Relaxed structures from a DFT study of the reaction Si-O + CH3OH → Si-OCH3 + H-O of one molecule with one Si-O bond in amorphous SiO2 with one OH group to six Si (modelled as Si36O75H6)

They can include metastable forms, forms that only their symmetry keeps from distorting, and reference structures, such as a clean host or a free molecule. Many lattices were held, and may come from another functional. Learned potentials proposed many of the starting structures, and made any amorphous part.

A cell of the film after the gas was taken out (6 H, 75 O and 36 Si atoms), relaxed in r2SCAN+rVV10:
117
Lattice="11.6697 0.0801 -0.1627 0.0801 11.7104 -0.3259 -0.1618 -0.3244 12.2447" pbc="T T T"
O 9.548 11.641 -0.403
O 7.982 6.878 -0.21
Si 1.967 4.357 0.118
O 1.631 8.472 0.13
Si 1.682 1.228 0.227
O 0.107 1.023 0.332
Si 5.334 2.534 0.443
O 9.564 2.491 0.55
O 6.927 2.603 0.649
O 4.824 1.004 0.704
Si 10.291 1.044 0.773
Si 8.267 7.026 1.367
O 4.601 3.489 1.508
O 2.371 0.765 1.621
O 2.213 4.678 1.681
O 9.672 6.263 1.709
Si 1.289 8.544 1.718
O 4.262 10.578 1.811
Si 3.926 0.437 1.951
O 8.46 8.54 1.956
O 0.328 9.826 1.953
O 6.996 6.353 2.145
O 0.536 7.149 2.097
O 10.339 0.734 2.355
Si 3.643 4.441 2.401
O 4.389 5.841 2.572
O 5.255 8.298 2.595
O 2.635 8.674 2.618
Si 10.897 6.691 2.704
H 0.396 10.372 2.748
Si 5.644 6.767 2.936
Si 4.077 9.363 2.866
O 4.318 1.194 3.302
Si 9.015 8.775 3.477
O 11.269 5.397 3.579
O 10.365 7.894 3.663
Si 10.733 1.237 3.833
O 11.077 2.815 3.814
O 3.359 3.674 3.785
O 9.285 10.306 3.863
Si 3.841 2.263 4.402
O 4.206 9.907 4.394
O 0.406 0.337 4.466
Si 10.74 4.219 4.526
O 5.884 6.593 4.531
O 7.927 8.219 4.517
O 7.064 -0.053 4.898
O 9.54 0.999 4.901
O 9.144 4.324 4.869
Si 8.694 11.408 4.906
O 2.611 1.659 5.24
O 5.157 2.506 5.28
Si 7.004 7.317 5.451
H 6.359 0.047 5.551
Si 1.47 0.613 5.672
O 2.237 10.917 5.777
Si 3.77 10.375 5.879
O 11.51 4.332 5.952
Si 8.337 4.662 6.243
O 7.844 6.188 6.223
O 7.12 3.659 6.516
O 6.339 8.299 6.519
O 8.892 10.965 6.461
Si 5.569 3.253 6.635
O 4.625 -0.089 6.729
O 4.612 4.552 6.787
O 0.692 1.3 6.893
O 3.949 9.182 6.96
Si 10.996 4.543 7.471
O 9.372 4.551 7.495
Si 5.183 8.347 7.633
O 11.113 10.263 7.685
O 5.371 2.19 7.841
O 2.409 5.718 7.815
O 1.082 8.09 7.832
Si 9.806 11.219 7.769
Si 3.997 5.44 7.987
O 4.701 6.877 8.049
O 10.165 1.074 8.097
O 11.515 5.914 8.107
Si 4.786 0.723 8.154
Si -0.036 1.65 8.281
O 11.523 3.319 8.379
Si 1.246 6.613 8.49
Si 0.651 9.442 8.624
O 1.936 10.421 8.685
O 3.364 0.832 8.923
O 5.829 9.026 8.933
H 8.231 5.57 9.039
O 5.813 -0.074 9.096
O 9.052 10.934 9.158
O 4.268 4.546 9.293
O 0.82 1.082 9.51
O 7.402 5.743 9.507
Si 2.125 0.14 9.695
Si 5.823 10.373 9.807
O 1.491 6.818 10.082
O 0.22 9.082 10.15
Si 8.417 11.467 10.543
O 4.451 10.303 10.638
O 7.996 1.356 10.75
O 7.097 10.564 10.783
Si 4.439 4.3 10.86
H -0.042 4.211 11.134
Si 7.263 5.373 11.072
Si 0.589 7.781 11.062
O 4.78 2.729 11.193
O 2.217 0.028 11.304
O 10.846 7.186 11.312
H 4.313 10.976 11.319
O 8.081 3.988 11.372
O 5.681 5.183 11.41
O 3.041 4.7 11.558
H 10.93 6.342 11.784
Si 8.062 2.478 11.934
O 0.35 4.604 11.925
O 1.856 2.44 12.13

A cell of the film with the gas or its products, at a minimum along the reaction's path (1 C, 10 H, 76 O and 36 Si atoms), relaxed in r2SCAN+rVV10:
123
Lattice="11.6697 0.0801 -0.1627 0.0801 11.7104 -0.3259 -0.1618 -0.3244 12.2447" pbc="T T T"
O 9.499 11.687 -0.344
O 7.93 6.878 -0.156
O 1.895 2.857 -0.052
Si 1.889 4.452 0.17
Si 1.621 1.318 0.324
O 1.561 8.537 0.269
Si 5.238 2.566 0.398
O 6.838 2.653 0.44
O 0.053 1.071 0.464
O 9.481 2.542 0.556
O 4.788 1.04 0.766
Si 10.214 1.105 0.835
Si 8.242 7.033 1.413
O 4.551 3.54 1.486
O 2.345 0.896 1.717
O 2.18 4.771 1.724
O 9.642 6.248 1.737
Si 1.231 8.577 1.859
O 4.182 10.635 1.881
Si 3.89 0.504 2.032
O 8.47 8.545 1.995
O 0.254 9.835 2.145
O 6.972 6.4 2.221
O 0.486 7.17 2.215
O 10.21 0.824 2.428
Si 3.613 4.486 2.417
H 7.432 1.628 2.524
O 4.384 5.867 2.617
O 5.206 8.349 2.67
O 2.594 8.71 2.731
H 6.402 3.053 2.819
H 8.16 3.244 2.775
Si 10.846 6.654 2.771
H 0.362 10.392 2.93
Si 5.613 6.818 3.003
Si 4.032 9.421 2.952
C 7.345 2.575 3.071
O 4.338 1.255 3.376
Si 8.986 8.758 3.533
O 11.226 5.34 3.612
O 3.312 3.701 3.783
O 10.259 7.786 3.778
Si 10.685 1.225 3.912
O 9.361 10.266 3.921
O 11.022 2.8 3.988
O 0.34 0.292 4.495
Si 3.759 2.307 4.458
O 7.328 2.356 4.468
O 7.818 8.334 4.55
O 4.174 9.999 4.461
Si 10.71 4.236 4.648
O 5.85 6.632 4.598
O 7.148 11.542 4.739
H 6.839 0.764 4.824
H 8.241 2.23 4.764
O 9.526 0.946 5.021
O 9.114 4.339 4.999
Si 8.712 11.303 4.994
O 2.482 1.678 5.194
O 4.972 2.592 5.439
Si 6.959 7.388 5.508
Si 1.394 0.617 5.706
O 2.162 10.934 5.822
Si 3.725 10.471 5.942
O 11.474 4.431 6.064
O 7.879 6.294 6.24
Si 8.277 4.746 6.345
O 8.949 10.826 6.525
O 6.289 8.317 6.61
Si 5.465 3.367 6.744
O 7.006 3.833 6.675
O 4.464 0.05 6.826
O 4.512 4.676 6.847
O 0.614 1.33 6.917
O 3.916 9.271 7.008
O 9.308 4.617 7.599
Si 10.932 4.589 7.584
Si 5.121 8.428 7.703
O 11.175 10.316 7.773
Si 9.816 11.185 7.835
O 5.294 2.312 7.96
O 2.312 5.742 7.95
O 1.064 8.118 7.973
O 10.094 1.062 8.129
Si 3.913 5.537 8.065
O 4.573 6.989 8.146
Si 4.706 0.835 8.234
Si 11.561 1.733 8.158
O 11.441 5.941 8.272
O 11.439 3.318 8.438
Si 1.172 6.645 8.643
Si 0.683 9.493 8.745
O 1.979 10.456 8.807
O 3.304 0.953 9.049
O 5.776 9.113 8.995
H 8.112 5.713 9.067
O 5.746 0.017 9.15
O 9.067 10.875 9.222
O 4.24 4.637 9.348
O 0.739 1.071 9.549
O 7.285 5.856 9.549
Si 2.088 0.204 9.791
Si 5.77 10.466 9.857
O 1.405 6.863 10.233
O 0.219 9.17 10.271
O 8.069 1.382 10.674
O 4.415 10.4 10.718
O 7.056 10.654 10.822
Si 8.334 -0.224 10.89
Si 4.354 4.337 10.9
H 11.513 4.415 11.082
Si 7.203 5.401 11.094
O 4.588 2.737 11.176
Si 0.525 7.863 11.194
O 8.09 4.035 11.29
O 2.152 0.118 11.404
O 10.753 7.322 11.431
H 4.322 11.052 11.428
O 5.644 5.132 11.487
O 2.962 4.774 11.59
Si 8.043 2.52 11.836
H 10.799 6.473 11.899
O 0.272 4.725 12.019

A cell of the film with the gas or its products, at a minimum along the reaction's path (1 C, 10 H, 76 O and 36 Si atoms), relaxed in r2SCAN+rVV10:
123
Lattice="11.6697 0.0801 -0.1627 0.0801 11.7104 -0.3259 -0.1618 -0.3244 12.2447" pbc="T T T"
O 9.464 11.725 -0.311
O 7.945 6.924 -0.114
O 1.954 2.859 -0.012
Si 1.898 4.455 0.199
O 1.624 8.561 0.213
Si 1.596 1.321 0.313
O 0.015 1.138 0.392
Si 5.209 2.622 0.448
O 6.82 2.615 0.556
O 9.448 2.574 0.598
O 4.709 1.105 0.781
Si 10.207 1.143 0.848
Si 8.228 7.095 1.461
O 4.568 3.603 1.551
O 2.266 0.845 1.713
O 2.176 4.787 1.754
O 9.634 6.34 1.816
Si 1.263 8.637 1.796
O 4.202 10.673 1.883
Si 3.823 0.527 2.039
H 7.072 1.324 1.998
O 8.413 8.616 2.033
O 0.31 9.927 2.02
O 6.951 6.435 2.236
O 0.5 7.242 2.158
O 10.276 0.869 2.432
Si 3.607 4.543 2.466
O 4.354 5.941 2.65
O 5.221 8.404 2.705
O 2.601 8.753 2.707
H 8.348 3.086 2.84
Si 10.872 6.795 2.788
H 0.372 10.475 2.814
O 7.207 1.337 2.956
Si 5.605 6.867 3.032
Si 4.031 9.466 2.959
H 6.614 3.346 3.148
O 4.21 1.28 3.392
C 7.467 2.689 3.351
Si 8.976 8.862 3.552
O 11.258 5.522 3.69
O 10.351 8.02 3.72
O 3.328 3.771 3.845
Si 10.661 1.361 3.918
O 10.938 2.954 3.91
O 9.203 10.398 3.928
H 6.736 0.448 4.388
H 7.646 2.66 4.42
O 0.359 0.495 4.515
Si 3.773 2.363 4.497
O 4.146 10.047 4.468
Si 10.682 4.366 4.639
O 5.85 6.677 4.624
O 7.925 8.251 4.598
O 9.515 1.069 5.021
O 9.097 4.574 4.992
Si 8.66 11.479 5.025
O 7.005 0.054 5.246
O 2.535 1.801 5.347
O 5.1 2.597 5.358
Si 6.947 7.433 5.551
Si 1.398 0.732 5.748
O 2.135 11.012 5.806
Si 3.683 10.508 5.95
O 11.456 4.423 6.064
Si 8.273 4.819 6.377
O 7.727 6.326 6.419
O 6.267 8.474 6.547
O 8.918 10.97 6.545
O 7.079 3.767 6.58
Si 5.527 3.344 6.711
O 4.568 4.646 6.845
O 4.441 0.061 6.854
O 0.61 1.395 6.979
O 3.862 9.291 7.007
Si 10.94 4.641 7.583
O 9.317 4.679 7.615
Si 5.112 8.481 7.666
O 11.135 10.363 7.774
O 5.324 2.312 7.937
O 2.365 5.81 7.874
O 1.082 8.187 7.926
Si 9.796 11.267 7.858
Si 3.959 5.556 8.028
O 4.658 6.993 8.051
Si 4.711 0.853 8.247
O 10.1 1.138 8.207
Si 11.561 1.814 8.213
O 11.481 6.01 8.208
O 11.442 3.402 8.483
Si 1.219 6.704 8.575
Si 0.672 9.548 8.711
O 1.948 10.539 8.762
O 5.749 9.136 8.985
O 3.32 1.008 9.078
H 8.128 5.84 9.131
O 5.74 0.037 9.175
O 9.048 10.937 9.245
O 4.232 4.7 9.357
O 0.757 1.169 9.599
O 7.282 5.892 9.596
Si 2.085 0.261 9.792
Si 5.754 10.477 9.868
O 1.47 6.903 10.167
O 0.241 9.193 10.239
O 8.006 1.414 10.728
O 4.397 10.392 10.723
O 7.039 10.658 10.838
Si 8.304 -0.192 10.918
Si 4.351 4.414 10.915
H 11.541 4.376 11.077
Si 7.182 5.461 11.146
Si 0.582 7.882 11.143
O 4.638 2.825 11.216
O 2.144 0.12 11.402
O 8 4.057 11.37
O 10.828 7.305 11.388
H 4.255 11.054 11.412
O 5.61 5.248 11.512
O 2.949 4.804 11.61
Si 7.997 2.541 11.899
H 10.902 6.457 11.856
O 0.27 4.691 12.027

A cell of the film with the gas or its products, at a minimum along the reaction's path (1 C, 10 H, 76 O and 36 Si atoms), relaxed in r2SCAN+rVV10:
123
Lattice="11.6697 0.0801 -0.1627 0.0801 11.7104 -0.3259 -0.1618 -0.3244 12.2447" pbc="T T T"
O 2.128 2.724 -0.092
O 9.496 0.068 0.01
O 7.908 6.976 -0.035
O 1.523 8.728 0.163
Si 1.704 1.211 0.266
Si 5.403 2.593 0.437
O 0.139 1.119 0.537
O 9.607 2.611 0.7
O 6.98 2.73 0.738
O 4.944 1.058 0.781
Si 10.303 1.148 0.923
O 2.272 4.972 1.244
O 4.561 3.597 1.372
Si 8.175 6.979 1.548
O 2.475 0.706 1.591
Si 1.167 8.622 1.738
O 9.593 6.218 1.844
O 4.38 10.615 1.904
Si 4.02 0.463 2
O 0.506 7.15 2.022
O 0.142 9.837 2.054
Si 3.479 4.477 2.198
O 6.874 6.262 2.246
O 8.352 8.45 2.227
O 10.261 0.82 2.502
O 5.099 8.217 2.567
O 2.53 8.795 2.602
Si 10.926 6.64 2.698
O 4.277 5.727 2.793
H 11.625 10.205 2.794
Si 4.014 9.369 2.879
Si 5.52 6.727 3.021
O 2.815 3.529 3.325
O 4.286 1.314 3.354
H 6.706 2.221 3.439
O 11.36 5.295 3.495
H 5.776 3.737 3.581
O 10.504 7.874 3.683
Si 9.052 8.6 3.696
C 6.584 3.142 4.009
H 7.506 3.725 3.975
Si 10.359 1.217 4.064
Si 3.165 2.187 4.149
O 9.158 10.139 4.116
O 10.838 2.762 4.212
O 1.904 1.234 4.401
O 4.115 9.855 4.425
Si 10.788 4.323 4.649
O 5.785 6.711 4.609
O 6.837 11.199 4.693
O 11.404 0.188 4.809
O 8.946 0.981 4.822
O 8.213 7.751 4.765
O 9.258 4.721 5.045
Si 8.407 11.268 5.015
H 6.141 11.487 5.301
O 6.296 2.792 5.371
Si 1.183 0.453 5.614
O 3.673 2.611 5.599
Si 6.967 7.199 5.59
O 2.087 10.83 5.736
Si 3.638 10.328 5.889
O 0.006 4.484 6.16
Si 5.017 3.118 6.313
H 7.618 2.804 6.48
Si 8.556 4.805 6.53
O 7.407 5.923 6.473
O 6.45 8.429 6.489
O 4.794 4.685 6.616
O 8.715 11.007 6.592
O 4.435 -0.092 6.728
O 1.008 1.456 6.879
O 3.958 9.153 6.972
O 8.148 3.356 7.086
Si 11.209 4.773 7.54
O 5.221 2.22 7.64
O 9.681 5.302 7.595
Si 5.297 8.454 7.616
O 11.044 10.167 7.579
Si 9.844 11.258 7.718
O 10.337 1.034 7.767
O 1.192 8.118 7.824
Si 4.333 5.512 7.924
O 2.759 5.883 7.891
Si 4.695 0.773 8.107
O 5.042 6.935 8.05
Si 0.052 1.729 8.162
O 11.417 3.36 8.296
O 0.325 5.766 8.562
Si 1.597 6.738 8.595
Si 0.628 9.461 8.553
O 1.849 10.528 8.594
O 5.879 9.2 8.904
O 5.841 0.075 8.991
O 3.35 0.882 9
O 4.694 4.508 9.124
O 9.287 11.192 9.224
H 8.424 5.955 9.254
O 0.8 1.21 9.49
O 7.539 5.934 9.646
Si 2.058 0.2 9.689
Si 5.9 10.562 9.75
O 0.192 9.133 10.084
O 1.844 7.12 10.155
H 0.142 4.075 10.606
O 4.556 10.526 10.632
Si 4.616 4.23 10.692
O 7.201 10.748 10.686
O 8.097 1.536 10.829
Si 8.454 -0.06 10.898
Si 0.685 7.899 11.031
O 4.956 2.681 11.128
O 3.085 4.53 11.099
O 11.051 7.065 11.149
Si 7.31 5.485 11.171
O 2.082 -0.018 11.287
H 4.494 11.174 11.349
O 5.722 5.181 11.407
H 11.237 6.141 11.398
O 8.167 4.133 11.505
O 0.42 4.446 11.458
Si 8.138 2.622 12.045
Si 1.874 4.002 12.025

A cell of the film after the reaction (1 C, 10 H, 76 O and 36 Si atoms), relaxed in r2SCAN+rVV10:
123
Lattice="11.6697 0.0801 -0.1627 0.0801 11.7104 -0.3259 -0.1618 -0.3244 12.2447" pbc="T T T"
O 9.498 0.064 0.01
O 7.92 6.974 -0.046
O 1.524 8.726 0.17
Si 1.703 1.215 0.26
Si 5.4 2.593 0.435
O 0.138 1.12 0.531
O 9.604 2.607 0.699
O 6.976 2.735 0.738
O 4.944 1.057 0.778
Si 10.303 1.147 0.922
O 2.258 4.96 1.25
O 4.554 3.594 1.37
Si 8.182 6.981 1.538
O 2.474 0.72 1.589
Si 1.173 8.618 1.746
O 9.596 6.217 1.842
O 4.37 10.617 1.9
Si 4.017 0.467 1.997
O 0.508 7.147 2.028
O 0.155 9.837 2.066
Si 3.477 4.481 2.196
O 6.878 6.269 2.234
O 8.362 8.455 2.211
O 10.264 0.82 2.501
O 5.114 8.229 2.577
O 2.54 8.782 2.607
Si 10.926 6.639 2.701
O 4.275 5.742 2.766
H 11.637 10.198 2.808
Si 4.018 9.372 2.882
Si 5.525 6.728 3.011
O 2.83 3.541 3.339
O 4.285 1.315 3.352
H 6.75 2.202 3.461
O 11.356 5.296 3.503
H 5.757 3.68 3.562
O 10.501 7.875 3.682
Si 9.05 8.602 3.686
C 6.586 3.13 4.009
H 7.482 3.752 3.966
Si 10.361 1.216 4.063
O 9.153 10.139 4.115
Si 3.17 2.191 4.151
O 10.84 2.76 4.215
O 1.9 1.248 4.399
O 4.116 9.865 4.425
O 5.785 6.688 4.601
Si 10.787 4.32 4.655
O 8.202 7.749 4.746
O 6.835 11.207 4.694
O 11.408 0.189 4.807
O 8.949 0.98 4.822
Si 8.406 11.269 5.014
O 9.256 4.715 5.052
H 6.141 11.485 5.308
O 6.303 2.798 5.376
Si 1.184 0.464 5.613
O 3.682 2.6 5.604
Si 6.963 7.195 5.578
O 2.094 10.846 5.738
Si 3.641 10.334 5.892
O 0.005 4.48 6.167
Si 5.02 3.117 6.317
H 7.608 2.816 6.49
Si 8.554 4.809 6.536
O 7.411 5.933 6.474
O 6.438 8.429 6.467
O 4.79 4.684 6.618
O 8.715 11.004 6.59
O 4.449 -0.097 6.737
O 1.001 1.466 6.877
O 3.952 9.151 6.97
O 8.138 3.364 7.099
Si 11.207 4.771 7.546
O 5.227 2.221 7.645
O 9.681 5.305 7.599
Si 5.296 8.455 7.606
O 11.043 10.168 7.585
Si 9.841 11.257 7.718
O 10.334 1.033 7.767
O 1.186 8.118 7.831
Si 4.332 5.515 7.924
O 2.76 5.893 7.891
O 5.047 6.936 8.049
Si 4.699 0.776 8.115
Si 0.046 1.729 8.162
O 11.407 3.358 8.305
O 0.328 5.76 8.568
Si 1.595 6.739 8.6
Si 0.627 9.462 8.558
O 1.85 10.526 8.594
O 5.891 9.206 8.886
O 5.839 0.083 9.01
O 3.347 0.884 8.997
O 4.686 4.511 9.126
H 8.428 5.946 9.245
O 9.281 11.191 9.223
O 0.796 1.205 9.487
O 7.544 5.927 9.638
Si 2.057 0.2 9.687
Si 5.902 10.556 9.751
O 0.195 9.139 10.091
O 1.842 7.12 10.161
H 0.139 4.085 10.601
O 4.556 10.499 10.629
Si 4.616 4.235 10.695
O 7.202 10.737 10.691
O 8.091 1.529 10.832
Si 8.452 -0.066 10.901
Si 0.684 7.903 11.037
O 4.953 2.685 11.127
O 3.089 4.541 11.112
Si 7.316 5.482 11.164
O 11.047 7.074 11.155
O 2.086 -0.019 11.284
H 4.481 11.145 11.347
O 5.727 5.183 11.403
H 11.23 6.149 11.402
O 8.17 4.129 11.5
O 0.419 4.453 11.455
Si 8.135 2.619 12.044
Si 1.87 4.005 12.023
O 1.962 2.401 12.134

A cell of the film after the gas was taken out (6 H, 75 O and 36 Si atoms), relaxed in r2SCAN+rVV10:
117
Lattice="11.6697 0.0801 -0.1627 0.0801 11.7104 -0.3259 -0.1618 -0.3244 12.2447" pbc="T T T"
O 9.501 11.69 -0.357
O 7.937 6.917 -0.135
O 1.971 2.804 -0.034
Si 1.926 4.394 0.225
O 1.578 8.514 0.174
Si 1.637 1.269 0.324
O 0.064 1.065 0.44
Si 5.293 2.581 0.502
O 9.52 2.542 0.578
O 6.887 2.645 0.704
O 4.783 1.049 0.757
Si 10.232 1.092 0.832
Si 8.216 7.077 1.441
O 4.575 3.53 1.582
O 2.345 0.823 1.717
O 2.184 4.686 1.794
O 9.63 6.334 1.782
Si 1.256 8.593 1.765
O 4.236 10.618 1.868
Si 3.903 0.478 2.014
O 8.386 8.594 2.03
O 0.31 9.888 1.997
O 6.953 6.393 2.22
O 0.501 7.201 2.157
O 10.245 0.794 2.418
Si 3.628 4.474 2.492
O 4.352 5.887 2.648
O 5.223 8.345 2.69
O 2.607 8.711 2.655
Si 10.856 6.773 2.772
H 0.344 10.4 2.816
Si 4.039 9.411 2.933
Si 5.607 6.811 3.02
O 4.334 1.233 3.358
Si 8.956 8.836 3.545
O 11.203 5.49 3.676
O 10.342 8.008 3.698
O 10.991 2.9 3.839
Si 10.659 1.319 3.884
O 3.397 3.71 3.89
O 9.169 10.373 3.932
O 0.325 0.42 4.53
Si 3.829 2.271 4.475
O 4.137 9.971 4.453
Si 10.667 4.288 4.589
O 5.851 6.624 4.614
O 7.918 8.215 4.599
O 9.072 4.396 4.945
O 6.987 0.026 4.959
O 9.472 1.093 4.962
Si 8.62 11.505 4.961
H 6.458 0.808 5.169
O 2.572 1.667 5.263
O 5.151 2.454 5.382
Si 6.963 7.356 5.539
Si 1.411 0.65 5.725
O 2.136 10.928 5.805
Si 3.684 10.418 5.941
O 11.447 4.355 6.012
Si 8.277 4.704 6.335
O 7.771 6.226 6.349
O 8.849 11.048 6.507
O 7.061 3.691 6.597
O 6.295 8.368 6.578
Si 5.519 3.257 6.734
O 4.461 -0.028 6.838
O 4.521 4.526 6.852
O 0.687 1.355 6.97
O 3.88 9.203 6.999
Si 10.947 4.581 7.534
O 9.323 4.57 7.573
Si 5.117 8.378 7.673
O 11.076 10.327 7.729
Si 9.769 11.286 7.812
O 5.332 2.21 7.949
O 2.345 5.76 7.861
O 1.04 8.145 7.886
Si 3.929 5.463 8.033
O 4.662 6.885 8.037
O 10.136 1.139 8.146
O 11.451 5.973 8.138
Si 4.715 0.748 8.25
Si -0.059 1.704 8.352
O 11.505 3.375 8.447
Si 1.186 6.662 8.535
Si 0.607 9.498 8.676
O 1.894 10.475 8.759
O 5.727 9.026 9.008
O 3.326 0.899 9.075
H 8.18 5.682 9.112
O 5.757 -0.077 9.151
O 9.02 10.991 9.202
O 4.191 4.609 9.367
O 0.768 1.127 9.595
O 7.343 5.82 9.575
Si 2.073 0.185 9.796
Si 5.77 10.382 9.871
O 1.423 6.852 10.13
O 0.162 9.124 10.196
O 4.419 10.344 10.738
O 7.927 1.389 10.798
O 7.069 10.57 10.819
Si 8.289 -0.208 10.913
Si 4.38 4.358 10.933
Si 7.208 5.426 11.134
Si 0.529 7.824 11.111
O 4.731 2.788 11.26
H -0.097 4.266 11.268
O 2.148 0.051 11.403
O 8.018 4.029 11.408
O 10.786 7.234 11.368
H 4.321 11.031 11.413
O 5.626 5.241 11.472
O 2.993 4.748 11.661
H 10.865 6.412 11.876
Si 8.01 2.52 11.972
O 0.309 4.656 12.054

A cell of the film with the gas or its products, at a minimum along the reaction's path (1 C, 10 H, 76 O and 36 Si atoms), relaxed in r2SCAN+rVV10:
123
Lattice="11.7475 0.0264 -0.0917 0.0264 11.8436 -0.0586 -0.0916 -0.0584 12.0127" pbc="T T T"
Si 2.933 6.52 0.063
O 2.327 8.012 0.099
O 9.291 10.889 0.069
O 8.838 8.378 0.227
Si 5.683 10.392 0.164
Si 10.152 7.412 0.437
Si 9.639 0.501 0.648
O 1.836 5.467 0.58
O 0.78 10.077 0.579
O 11.248 0.545 0.863
O 4.342 6.595 0.866
Si 10.125 4.375 1.008
O 6.065 11.706 1.02
Si 2.908 1.62 1.123
O 9.805 5.942 1.122
O 5.052 9.219 1.063
O 2.154 2.993 1.415
O 2.032 0.337 1.532
Si 0.665 11.378 1.51
O 11.589 4.1 1.628
Si 1.415 4.381 1.686
Si 4.853 7.807 1.813
O 10.707 8.148 1.839
O 9.028 3.543 1.862
O 4.248 1.573 2.013
O 9.007 0.88 2.092
Si 5.714 0.962 2.222
O 6.773 2.175 2.196
O 6.287 7.407 2.462
Si 8.342 2.272 2.591
O 7.56 9.768 2.785
O 3.651 7.991 2.894
O 0.375 10.933 3.037
O 1.885 5.023 3.088
H 7.087 10.543 3.129
Si 10.331 7.788 3.338
Si 7.309 8.29 3.384
O 5.825 0.164 3.642
O 8.733 7.564 3.58
O 11.077 6.401 3.741
O 8.502 2.392 4.205
Si 3.342 8.797 4.251
O 10.894 8.984 4.277
O 4.274 10.097 4.262
O 1.786 9.137 4.425
Si 0.385 9.993 4.35
O 2.37 2.856 4.479
Si 1.971 4.426 4.573
O 6.998 4.421 4.717
O 6.56 8.382 4.823
Si 4.904 11.479 4.788
O 5.014 2.565 4.988
H 5.478 3.419 4.963
O 9.641 4.609 5.037
H 6.768 5.289 5.093
Si 10.964 5.503 5.061
O 3.578 0.545 5.167
Si 8.357 3.657 5.197
O 0.516 4.521 5.299
Si 3.517 2.147 5.376
O 3.111 5.186 5.424
H 3.28 6.145 5.376
O 3.953 7.84 5.456
O 0.194 10.922 5.663
Si 5.53 7.869 5.934
O 5.848 11.241 6.079
O 5.957 6.343 6.303
O 10.899 6.555 6.291
O 8.25 3.258 6.775
O 3.006 2.442 6.906
H 0.332 3.102 6.871
O 5.675 8.845 7.197
O 4.953 4.066 7.321
Si 0.098 10.702 7.263
Si 6.263 10.351 7.367
O 11.527 2.886 7.535
O 7.859 10.26 7.541
Si 5.663 5.464 7.643
O 1.287 9.643 7.591
Si 10.118 6.673 7.681
O 9.009 7.863 7.717
O 10.445 10.09 7.658
Si 3.608 3.474 7.982
O 0.287 0.26 8.078
Si 8.348 4.12 8.146
O 9.519 5.227 8.059
Si 9.084 9.433 8.203
O 2.624 4.73 8.334
O 7.029 5.046 8.343
O 4.67 6.386 8.529
O 2.106 7.304 8.558
Si 0.145 1.732 8.721
O 5.604 10.976 8.699
Si 1.992 8.922 8.835
H 0.346 6.818 8.883
O 11.152 7.079 8.864
Si 3.134 6.12 8.995
O 3.511 9.421 9.017
O 3.203 0.171 9.295
O 3.975 2.698 9.355
O 8.516 3.157 9.433
Si 4.224 10.781 9.516
O 1.474 2.08 9.575
O 10.708 1.802 9.717
H 7.738 6.792 9.83
O 8.984 9.477 9.818
Si 2.952 1.606 9.989
H 10.111 6.695 10.074
O 1.111 9.236 10.143
Si 9.57 2.581 10.534
H 8.01 5.148 10.495
O 3.173 5.999 10.579
C 8.134 6.212 10.663
O 9.527 6.506 10.849
O 4.465 10.73 11.098
O 6.862 9.835 11.327
Si 8.456 9.615 11.352
O 10.069 3.808 11.468
O 3.185 1.529 11.568
O 8.96 1.49 11.562
H 7.617 6.488 11.579
O 11.41 7.728 11.581
Si 0.889 8.734 11.669
